First-principles data

With MS-B86bl, we obtain for Fe6Ga2B [P-62m] a DOS near EF (about ±0.4 eV) of 0.597 states/eV per atom, a spin polarisation near the Fermi level of -43.01 % and a maximum spin magnetic moment on a single atom of 2.467 μ_B.
Calculations on a sulfur substitutional on carbon (site 1 of 4) in Hf5ZrC4N2 [P3m1, no. 156] (1 in 16) with r2SCAN+SOC yield a DOS near EF (about ±0.4 eV) of 0.188 states/eV per atom.
Calculations on a bismuth substitutional on silicon (site 2 of 2) in Co6Hf2ZrSi6 [Fmmm, no. 69] (1 in 18) with HSE06 yield a DOS near EF (about ±0.4 eV) of 0.297 states/eV per atom.
With OFR2, we obtain for a palladium substitutional on niobium in AlB2-type niobium diboride (1 in 8) a DOS near EF (about ±0.4 eV) of 0.307 states/eV per atom.
With r2SCAN-L, we obtain for Au substituting for Pd (14-fold site) in Mg2Pd5P2 [P4/mmm] (1 in 20) a DOS near EF (about ±0.4 eV) of 0.233 states/eV per atom.
Calculations on a zinc substitutional on silver (3-fold site) in Ca2RuAg3O6 [C2/m, no. 12] (1 in 9) with PBEsol (remark: not the ground state) yield a DOS near EF (about ±0.4 eV) of 0.220 states/eV per atom, a spin polarisation near the Fermi level of -7.62 %, a total magnetic moment per cell of 7.994 μ_B and a maximum spin magnetic moment on a single atom of 1.535 μ_B.
With r2SCAN-L, we obtain for As substituting for Se (next to 1 Nb and 2 Ti) in a sheet of Nb2TiSe6 (1 in 18) a DOS near EF (about ±0.4 eV) of 0.493 states/eV per atom.
Calculations on a carbon substitutional on oxygen (6-fold site) in SrCu2O3 [Cmmm, no. 65] (5.56% C) with PBEsol yield a DOS near EF (about ±0.4 eV) of 0.394 states/eV per atom.